Calculated properties

According to a collision-limit estimate on ωB97M(2)//PBE0-D3(BJ), the gas-phase reaction IrCp(CO)(CNMe) → IrCp(CNMe) + CO (CNMe: methyl isocyanide) (remark: not checked against measurements; a ground state's spin is unsure) has a log10 k∞ (s⁻¹), upper bound, 200 °C of -13.9, a log10 k∞ (s⁻¹), upper bound, 300 °C of -8.2 and a log10 k∞ (s⁻¹), upper bound, 400 °C of -4.1.

According to HISS, the F_O defect in a-In-Ga-Zn-O with a cation ratio of In:Ga:Zn = 1:2:1 (at an O site originally bonded to Ga at 1.88 Å, Ga at 1.93 Å, Ga at 1.98 Å, Fermi level at the conduction band minimum, against ½F2 and ½O2) (remark: a learned potential made the glass; not checked against measurements; one site in one model) has an energy required to form the defect in charge state +1 of -0.48 eV.

According to r2SCAN+rVV10, a 2-atom Fe cluster on bare monoclinic HfO2(-111) (lowest flat-lying form) has a min. d(Fe–Fe), intracluster of 2.28 Å, a distance to the nearest surface O atom of 2.02 Å, a Σq_Bader over the cluster atoms of 0.45 e, a cluster net spin magnetic moment from Hirshfeld analysis of 6.3 μ_B and an E_adh (vs. isolated cluster at its as-adsorbed geometry, positive if bound) of 3.36 eV.

According to HISS, F on O's site in amorphous In-Ga oxide (In:Ga = 1:2) (at an O site originally bonded to Ga at 1.81 Å, Ga at 1.86 Å, In at 2.06 Å) (remark: a learned potential made the glass; not checked against measurements; one site in one model; the ion has left its site, so it's more like an interstitial near a neutral vacancy) has a charge-state transition level (+/−) under the CBM of -0.05 eV.

At the rev-vdW-DF2 level, MoOF* → MoO* + F* on Mo(110) shows a breaking Mo-F bond distance at the TS of 2.55 Å, a ν‡ (magnitude of the imaginary frequency, fixed slab) of 123 cm⁻¹, a net adsorbate charge at the transition state from Bader analysis of -1.30 e and a zero-point vibrational energy correction to the forward reaction barrier of -0.02 eV.

At the PBEsol on rescaled r2SCAN geometries level, one chlorine atom captured by a single vacancy in rhodium metal (No. 225) (Cl next to 12 Rh) (remark: not checked against measurements; the small cell strains the interstitial, raising its energy) shows an Eb of interstitial Cl to the vacancy (no ZPE, Eb > 0 for attraction) of 4.60 eV and a Cl–vacancy binding energy (relative to interstitial Cl, positive for attraction, with r2SCAN ZPE correction) of 4.66 eV.

At the DFT (r2SCAN) level, wurtzite GaN with 33.3% Y on the cation sublattice ((0001) film at +2% biaxial strain, one quasi-random Ga32Y16N48 cell, uniform polarization reversal through the layered hexagonal structure) (remark: not checked against measurements) shows a barrier height for polarization switching of 255.4 meV per formula unit and a ΔE between final and initial polarization states, E_final − E_initial, with dopants kept on their original sites of -0.1 meV per formula unit.

According to r2SCAN+rVV10, a free-standing (101) slab of polar orthorhombic (Pca21) ZrO2 with 8 cation layers (polar axis c, 1×2 cell, with 1 × (F⁻ added on the positive face and O replaced by F on the negative face) per 74 Å² cell) (remark: not checked against measurements; includes the effect of the field from its faces' net charge) has a half the slab's total excess 2D stress along the 5.06 Å lattice vector (tensile positive) of -3.04 N/m, a half the slab's total excess 2D stress perpendicular to the 5.06 Å lattice vector (tensile positive) of 3.07 N/m and a per-face excess shear stress magnitude along the 5.06 Å cell vector of 0.48 N/m.

At the r2SCAN+rVV10 on rescaled rev-vdW-DF2 geometries level, Co/Si-terminated CoSi(100) with one Si atom 4.4 Å below the surface replaced by As (remark: the same calculation in rev-vdW-DF2 missed its lab check on pure metals; the slab may have a lower magnetic state; the clean slab may be magnetic) shows a substitutional incorporation energy (As source: gaseous AsH3 minus 3/2 H2, Si sink: crystalline Si) of 0.91 eV.

At the PBEsol on r2SCAN geometries level, Pd substituting for Re at the I2 intrinsic stacking fault on (0001) in rhenium (No. 194) (remark: not checked against measurements) shows a ΔE_seg (site adjacent to the fault plane, nearest position, negative = segregation favored) of 0.189 eV and a ΔE_seg (most favorable site near the fault, negative = segregation favored) of 0.008 eV.

According to rev-vdW-DF2, C2H6* on mixed Ru/Si-terminated RuSi(110) (CsCl structure) (remark: this method missed its lab check on binding energies) has a harmonic Gibbs free energy of adsorption at 10 Pa and 200 °C of 0.73 eV, a harmonic Gibbs free energy of adsorption at 10 Pa and 300 °C of 0.92 eV and a harmonic Gibbs free energy of adsorption at 10 Pa and 400 °C of 1.11 eV.

According to binary-encounter-Bethe (BEB) theory on Hartree-Fock orbitals with an ωB97M-V threshold, gaseous Ca(allyl)2 (name: bis(allyl)calcium) (remark: not checked against measurements) has a total electron ionization cross section at 50 eV of 18.4 Å², a total electron ionization cross section at 70 eV of 18.9 Å², a total electron ionization cross section at 100 eV of 17.9 Å², a total electron ionization cross section at 200 eV of 13.8 Å², a total electron ionization cross section at 500 eV of 7.87 Å² and a total electron ionization cross section at 1000 eV of 4.72 Å².

At the r2SCAN+rVV10 level, an individual Mo adatom at the Au(111) B-step with triangular microfacets (remark: the adatom is metastable, as it's lower once it enters or rearranges the surface) shows a shortest distance to an Au atom at the bottom of the step of 2.69 Å, a Bader charge at the step's foot of 0.83 e and a Hirshfeld spin moment, absolute value, at the step's foot of 3.69 μ_B.

At the r2SCAN+rVV10 level, α-PbO2-type TiO2 with 1 In for Ti and 1 P for Ti in 8 formula units (lowest arrangement found, stress-free) (remark: this method missed its lab check; these methods wrongly put other TiO2 phases below rutile; the α-PbO2-type cell's phonons weren't tested) shows a total-energy difference (this phase minus rutile) of -81.7 meV per formula unit.

At the optB88-vdW//rev-vdW-DF2 level, the elementary step MoO2(NH3)Cl* → MoO2(NH3)* + Cl* on β-Mo2N(001) (Mo/N termination) (remark: the same calculation in rev-vdW-DF2 missed its lab check; the barrier may be too low, as DFT didn't follow the whole path) shows a transition-state energy relative to the adsorbed reactant of 0.44 eV.

According to RPBE ΔSCF on r2SCAN+rVV10 geometries, a surface Ru atom (bonded to H, 6 Al and 4 Ru; level with the adsorbate-free surface's top heavy atom) beside intact adsorbed Ru(EtCp)2 on bare RuAl(110) (coverage 1.00 per nm²) (remark: its lab check passed, but had no case like this; partly dissociated, with a bond stretched by over 18%; at best metastable, as a reacted form is lower) has a binding energy offset of the ruthenium 3d5/2 photoemission peak from the substrate's own peak of -0.06 eV.

At the rev-vdW-DF2 level, Co(CO)3(NO) adsorbed on Si-terminated CoSi2(111) precovered with 16.1 Si per nm² (1.12 nm² cell) (remark: this method missed its lab check on clean surfaces) shows an adsorption energy ΔE_ads (exothermic negative) of -0.78 eV.

At the r2SCAN on HSE06 geometries level, interstitial aluminum in diamond cubic silicon (No. 227) (charge +2, spin 1/2, about Td symmetry, nucleus: Si with 4 Si at 2.35 to 2.36 Å, 4.73 Å from the atom with the most spin, mean of 4 alike) (remark: the isotropic part lacks core polarization) shows a ²⁹Si isotropic hyperfine coupling constant of -11.9 MHz and a b(²⁹Si) (A∥ = a + 2b) of -0.27 MHz.

According to r2SCAN-D4//ωB97X-D3(BJ), the gas-phase DI process e⁻ + Mo(CO)3(PH3) → 2e⁻ + Mo(CO)2(PH3)⁺ + CO (remark: not checked against measurements; a ground state's spin is unsure) has a thermodynamic threshold (T = 0 K) of 9.34 eV.

At the LAK on r2SCAN geometries level, an O atom (bonded to 1 Ga and 2 Zn; 3.12 Å from the defect) at an O vacancy holding one H (charge +1; as H on metal; the missing O was bonded to 1 In, 1 Ga and 2 Zn; nearest metals Zn at 1.6 Å, In at 2.0 Å, Ga at 2.5 Å, Zn at 3.1 Å and Zn at 3.3 Å) in a-In–Ga–Zn–O with cation ratio In:Ga:Zn = 1:1:2 (remark: such values missed their lab check; a learned potential made the glass; includes a lasting rearrangement of the glass) shows a C_Q(¹⁷O) of 5.69 MHz.

According to DFT (r2SCAN), heavily silicon-doped GaN (P63mc, 2.78% of the nitrogen replaced, 1.2×10²¹ dopant atoms/cm³) (periodic array of neutral dopants, at the undoped r2SCAN lattice, no spin-orbit coupling) (remark: not checked against measurements) has a total magnetization per dopant atom of 1 μ_B, a spin magnetic moment at the Si site of 0.18 μ_B and a mag. moment on the atoms bonded to Si of 0.15 μ_B.

According to HISS, hydrogen interstitial near the heterointerface of an amorphous HfO2 film on amorphous InGaZn4O7 (1.6 Å into the amorphous InGaZn4O7 from interface 2, bonded to 1 O at charge +1, bonded to 1 Hf + 2 Zn at charge -1, Fermi level at the VBM of amorphous InGaZn4O7, against H2 molecules) (remark: one site in one model; its depth differs with its charge; not checked against measurements) has a formation energy of the -1 charge state of 4.78 eV.

According to HSE06 ΔSCF on r2SCAN+rVV10 geometries, an O atom (in C5HF6O2; bonded to C, and to Ga of the surface; one of 2 alike) of reacted hexafluoroacetylacetone (enol) (split into C5HF6O2 (on Ga) and H (on O)) on OH-terminated amorphous InGaZnO4 (6.9 OH nm⁻²) (coverage 0.86 per nm²) (remark: its lab check passed, but had no case like this; one small patch, and a learned potential made the glass; the surface is metastable, as it has a lower form; other products may be lower) has an EB(O 1s) (adsorbate-free surface E_vac = 0, calibrated to one experimental line) of 537.22 eV and a binding energy offset of the oxygen 1s photoemission peak from the substrate's own peak of 2.68 eV.

At the r2SCAN-D4//ωB97X-D3(BJ) level, the gas-phase DEA reaction CoCl(CO)3 + e⁻ → Co(CO)3⁻ + Cl (remark: not checked against measurements; the double hybrid and the other functionals disagree; a ground state's spin is unsure) shows a thermodynamic threshold (T = 0 K) of 1.26 eV.